Calculated properties

Calculations on La2MnIr3Si4 (#115) with r2SCAN yield a logarithmic volume derivative of the magnetic moment of 1.00 and a bulk modulus of 146 GPa.